DFT results

ScRh2Tl (Fm-3m), neutral Rh vacancy by r2SCAN meta-GGA → change of the net moment by a vacancy 0.00 μB
Bi1 La3 O6 (R$\bar{3}$), Co$_{\mathrm{i}}$ defect by r²SCAN, against HSE06's band edges → defect's acceptor level, above the valence-band top 2.26 eV, defect's deepest level, from the nearer band edge 1.68 eV
H2 Y3 (P6$_3$/mmc) by r²SCAN+rVV10 → bulk modulus 56 GPa
Ga7 Te10 (R32), Ge$_{\mathrm{Te}}$ defect by the study of a defect (r²SCAN+rVV10, against HSE06's band edges) → defect's formation energy in mid-gap, under the growth that favours it 0.84 eV
orthorhombic nickel arsenate (1 3 1) surface by r²SCAN+U → ionization energy 6.93 eV
B2 Cu2 S3 Se1 (C2) by r2SCAN meta-GGA → volume 14.7 Å³ per atom
beta-hafnium nitride bromide (R$\bar{3}$m) by r²SCAN+rVV10 → formation energy -1.96 eV per atom
SrAg2SnS4 (I222) by r2SCAN meta-GGA → energy of the cheapest swap of two unlike atoms 0.72 eV
cesium silver bismuth chloride double perovskite (Fm$\bar{3}$m) by r2SCAN meta-GGA → distance from the electrons' edge to the other spin's 0.00 eV, electrons' distance to the next band at their edge 1.95 eV, holes' least distance to the next band, among the states near their edge 0.63 eV, hole mass in the lightest direction 0.46 mₑ, hole mass in the heaviest direction 0.46 mₑ, distance from the holes' edge to the other spin's 0.00 eV
ordered Cd$_{0.5}$Zn$_{0.5}$Se (R3m) by r²SCAN+rVV10 → bulk modulus 59 GPa
Cu13 Si2 (0 0 1) surface (Cmcm), slab: large by r2SCAN meta-GGA → adsorption energy of H2O by r2SCAN -0.34 eV, adsorption energy of NH3 by r2SCAN -0.69 eV, adsorption energy of H2O less that of NH3 by r2SCAN 0.349 eV
RuSb16Si16Te47 (P1) by r²SCAN+rVV10 → magnetic moment 0.00 μB per atom
ordered VW$_{2.5}$Mo$_{2.5}$ (C2/m) by r2SCAN meta-GGA → bulk modulus 281 GPa
As3 Sb1 Se6 (P2$_1$/m) by G0W0 from r²SCAN (with r²SCAN's spin-orbit coupling added) → calculated least direct gap by G0W0 with spin-orbit coupling 1.07 eV, calculated excess of the least direct gap over the band gap by G0W0 with spin-orbit coupling 0.14 eV
Ba3SrSn4O12 (Pmmm) by r2SCAN meta-GGA → volume 13.9 Å³ per atom
ferroelectric lithium tantalate (R3c), ion: H, by: interstitial, directions: 1 by a learned potential (on structures that it relaxed and DFT didn't) → migration barrier for interstitial H along the easiest path, by a learned potential 0.526 eV
thallium bismuth telluride (R$\bar{3}$m) by r2SCAN meta-GGA → formation energy -0.36 eV per atom
Os1 Si1 Zr1 (P$\bar{6}$2m) by r2SCAN meta-GGA → formation energy -0.90 eV per atom
orthorhombic triiron boride (Pnma), Co$_{\mathrm{i}}$ defect by r2SCAN meta-GGA (remark: with one B atom pushed out of its site, with the framework broken) → binding energy of one added Co atom -2.98 eV
TiRh7 (Fm-3m) by r2SCAN meta-GGA → spin polarisation of the current, negative for the minority spin 0.00 %, lowest plasma frequency of any direction 6.86 eV, highest plasma frequency of any direction 6.86 eV, resistivity times mean free path 6.2 10⁻¹⁶ Ω m², resistivity times mean free path, along the best axis 6.2 10⁻¹⁶ Ω m², resistivity times mean free path, along the worst axis 6.2 10⁻¹⁶ Ω m²
As1 Sb3 Te6 (P2$_1$/m) by HSE06+D3 → calculated least direct gap 0.46 eV, calculated band gap with spin-orbit coupling 0.26 eV, density 6.51 g/cm³, energy above competing phases 66 meV/atom
N1 Ta2 Zr1 (1 1 0) surface (P4/nmm) by r2SCAN meta-GGA → work function 3.99 eV
Al1 Bi1 Cd1 Te1 (11$\bar{2}$0) surface (R3m) by the study of adsorption in HSE06 (starting from r²SCAN's structures) → adsorption energy of H by HSE06 0.43 eV
Cu1 Ga2 Gd1 (Cmcm) by r2SCAN meta-GGA → largest atomic moment 7.13 μB, magnetisation 1.19 T, size of the spin polarisation at Fermi level 25 %, lead of parallel spins over the best other order 11 meV per magnetic atom